{"compound": "Na4LiCuF8", "space_group": "Cmmm, No. 65", "method": "DFT-r2SCAN", "shortest Cu–F distance [Å]": 1.89, "shortest Li–F distance [Å]": 1.91, "shortest Na–F distance [Å]": 2.25}
{"compound": "TaPd8Zn2", "space_group": "C2/m", "method": "DFT-r2SCAN", "total DOS at the Fermi energy calculated with SOC [per eV per atom]": 0.54}
{"compound": "Fe3SnV2(PO4)6", "space_group": "P1, No. 1", "method": "r2SCAN+U", "ω_p [eV]": 0.22, "rms band velocity at the Fermi level [×10⁵ m/s]": 0.29, "interconnect figure of merit ρλ [×10⁻¹⁶ Ω m²]": 325, "smallest intraband plasma frequency [eV]": 0.09, "largest principal plasma frequency [eV]": 0.35, "product of resistivity and electron mean free path along the most favourable axis [×10⁻¹⁶ Ω m²]": 129}
{"compound": "Ce6ZnSi2S14", "space_group": "P3", "method": "DFT-r2SCAN", "shortest Si–S distance [Å]": 2.10, "shortest Zn–S distance [Å]": 2.54, "shortest Ce–S distance [Å]": 2.82}
{"compound": "GaSnBi", "space_group": "I4mm, No. 107", "method": "r2SCAN+rVV10", "volume per atom [Å³/atom]": 25.3}
{"compound": "Ba2PrSbO6", "space_group": "R-3", "method": "r2SCAN shifted to the HSE06 gap", "n_⊥c (λ = 589 nm)": 1.98, "refractive index at 589 nm for light polarized along c": 1.96}
{"compound": "ScAu4Si2", "space_group": "Cmmm, No. 65", "method": "DFT-r2SCAN", "ħω_p (intraband, unscreened) [eV]": 5.39, "minimum unscreened plasma energy over polarizations [eV]": 4.89, "lowest plasmon frequency [eV]": 13.22, "negative of the ratio of the real to the imaginary part of the permittivity at 633 nm": 0.21, "fraction of incident sunlight absorbed by an opaque specimen [%]": 37, "light transmittance τ_v of a 10 nm layer [%]": 27}
{"compound": "CsRbFe2Se4", "space_group": "C2, No. 5", "method": "r2SCAN+rVV10", "E_hull [meV atom⁻¹]": 4, "E_coh [eV per atom]": 3.73, "crystal density [g cm⁻³]": 4.40}
{"compound": "K2Sn(BO3)2", "space_group": "R-3m, No. 166", "method": "DFT-r2SCAN", "elastic stiffness C11 [GPa]": 266, "elastic stiffness C12 [GPa]": 87.2, "elastic stiffness C13 [GPa]": 36.4, "elastic stiffness C33 [GPa]": 75.3, "elastic stiffness C44 [GPa]": 10.5, "elastic stiffness C14 [GPa]": -0.4}
{"compound": "Sc3PTe", "space_group": "P21/m, No. 11", "method": "DFT-r2SCAN", "bulk modulus B_0 [GPa]": 80}
{"compound": "Ag2Zn9Ga", "space_group": "P4/mmm, No. 123", "method": "DFT-r2SCAN", "shortest Ag–Zn distance [Å]": 2.74, "shortest Zn–Ga distance [Å]": 2.74, "smallest zinc–zinc separation d_min [Å]": 2.74}
{"compound": "KNb3O8", "space_group": "Cmcm, No. 63", "method": "DFT-r2SCAN", "E_hull [meV atom⁻¹]": 4, "E_coh [eV per atom]": 6.42, "crystal density [g cm⁻³]": 4.08}
{"compound": "C6H12Cl2CuN4O4", "space_group": "P21/c, No. 14", "method": "r2SCAN+rVV10", "3d-projected electron count per Cu site in the occupied bands": 9.2, "DOS-weighted average of E − E_VBM over occupied Cu 3d states [eV]": -2.20, "2p-projected electron count per C site in the occupied bands": 2.2, "DOS-weighted average of E − E_VBM over occupied C 2p states [eV]": -6.44, "2p-projected electron count per O site in the occupied bands": 4.7, "DOS-weighted average of E − E_VBM over occupied O 2p states [eV]": -4.56}
{"compound": "La3Cu4Ag2", "space_group": "C2/m, No. 12", "method": "DFT-r2SCAN", "color coordinate L*": 80, "CIELAB a*": 11, "CIE 1976 b* coordinate": 13, "C* (CIELAB color)": 17}
{"compound": "K2Er2NpSe6", "space_group": "C2/m, No. 12", "method": "r2SCAN+rVV10", "remark": "4f levels left out", "calculated min. direct gap [eV]": 1.46}
{"compound": "Bi4Te3", "space_group": "R-3m, No. 166", "method": "r2SCAN+rVV10", "elastic stiffness C11 [GPa]": 72.5, "elastic stiffness C12 [GPa]": 21.9, "elastic stiffness C13 [GPa]": 22.4, "elastic stiffness C33 [GPa]": 34.6, "elastic stiffness C44 [GPa]": 22.8, "elastic stiffness C14 [GPa]": -12.4}
{"compound": "C14H18ClN3O4", "space_group": "P-1, No. 2", "method": "r2SCAN+rVV10 shifted to the HSE06 gap", "n(589 nm) at 30° from the a axis": 1.57, "RI at 589 nm (vibration direction 38° from b)": 1.91, "refractive index at 589 nm at 52° to the c axis": 2.29}
{"compound": "Ba2MgZn3In4", "space_group": "P-4m2", "method": "DFT-r2SCAN", "modulus of the magnesium nuclear quadrupole coupling e²Qq/h [MHz]": 3.52, "highest nuclear quadrupole resonance frequency of magnesium [MHz]": 1.06}
{"compound": "ScNiZn11", "space_group": "C2/m, No. 12", "method": "DFT-r2SCAN", "ħω_p (intraband, unscreened) [eV]": 5.09, "minimum unscreened plasma energy over polarizations [eV]": 4.85, "lowest plasmon frequency [eV]": 12.69, "negative of the ratio of the real to the imaginary part of the permittivity at 633 nm": 0.06, "fraction of incident sunlight absorbed by an opaque specimen [%]": 34, "light transmittance τ_v of a 10 nm layer [%]": 20}
{"compound": "Co3Se4", "space_group": "C2/m, No. 12", "method": "DFT-r2SCAN", "ω_p [eV]": 0.72, "rms band velocity at the Fermi level [×10⁵ m/s]": 2.03, "interconnect figure of merit ρλ [×10⁻¹⁶ Ω m²]": 215, "smallest intraband plasma frequency [eV]": 0.54, "largest principal plasma frequency [eV]": 0.90, "product of resistivity and electron mean free path along the most favourable axis [×10⁻¹⁶ Ω m²]": 145}
{"compound": "Na2MnF5", "space_group": "P21/c, No. 14", "method": "r2SCAN+U", "K/G": 2.55, "longitudinal speed of sound [km s⁻¹]": 4.58, "speed of sound (transverse waves) [km s⁻¹]": 2.32, "average speed of sound [km s⁻¹]": 2.60, "Debye temperature θ_D [K]": 331, "theoretical minimum κ_L [W/m·K]": 0.94}
{"compound": "Ba2In2Ga", "space_group": "C2/m, No. 12", "method": "DFT-r2SCAN", "color coordinate L*": 71, "CIELAB a*": 3, "CIE 1976 b* coordinate": -2, "C* (CIELAB color)": 4}
{"compound": "Sr2La2CuMnO8", "space_group": "C2/m", "method": "r2SCAN+U", "first-order pressure coefficient of the electronic gap [meV/GPa]": 6.2, "calculated ∂E_g/∂(ln V) [eV]": -0.88, "calculated direct-gap volume deformation potential a_V [eV]": -0.90, "logarithmic volume derivative of the magnetic moment": 0.44, "modulus of hydrostatic compression [GPa]": 143}
{"compound": "Cu3Sb", "space_group": "Fm-3m", "method": "DFT-r2SCAN", "remark": "elastically unstable", "elastic stiffness C11 [GPa]": 82.8, "elastic stiffness C12 [GPa]": 127, "elastic stiffness C44 [GPa]": 13.5}
{"compound": "Sr2CaPd8Pt", "space_group": "R-3m, No. 166", "method": "DFT-r2SCAN", "450 nm reflectance [%]": 52, "550 nm reflectance [%]": 57, "633 nm reflectance [%]": 59, "650 nm reflectance [%]": 60}
{"compound": "Ag3Ga4", "space_group": "C2/m, No. 12", "method": "DFT-r2SCAN", "average atomic basin volume of silver from Bader analysis [Å³]": 18.9, "average atomic basin volume of gallium from Bader analysis [Å³]": 17.2}
{"compound": "BaZnBe2F8", "space_group": "C2/m, No. 12", "method": "DFT-r2SCAN", "density-of-states mass of conduction electrons [m_e]": 0.60, "effective density of states at the conduction band edge at room temperature [cm⁻³]": 1.2e+19, "energy separation between the two lowest conduction bands [eV]": 1.61, "m_h [m_e]": 24, "hole DOS mass m_dh [m_e]": 29, "N_v at room temperature [cm⁻³]": 3.8e+21}
{"compound": "TiRh4Zn2Ga", "space_group": "P4/mmm, No. 123", "method": "DFT-r2SCAN", "bulk modulus B_0 [GPa]": 211}
{"compound": "Zr6PtSi2", "space_group": "P-62m, No. 189", "method": "DFT-r2SCAN", "density of states at the Fermi level [per eV per atom]": 0.86}
{"compound": "Rb2GaCrF6", "space_group": "Fm-3m", "method": "r2SCAN+U", "volume per atom [Å³/atom]": 16.7}
{"compound": "SrPd2Ge", "space_group": "R-3m, No. 166", "method": "DFT-r2SCAN", "color coordinate L*": 76, "CIELAB a*": 4, "CIE 1976 b* coordinate": 6, "C* (CIELAB color)": 7}
{"compound": "ScZrPt2", "space_group": "Cmcm, No. 63", "method": "DFT-r2SCAN", "ε_2^inter(0.5 eV)": 54, "ε_2^inter(0.75 eV)": 41, "ε_2^inter(1 eV)": 36, "ε_2^inter(1.25 eV)": 32, "ε_2^inter(1.5 eV)": 31, "ε_2^inter(2 eV)": 16}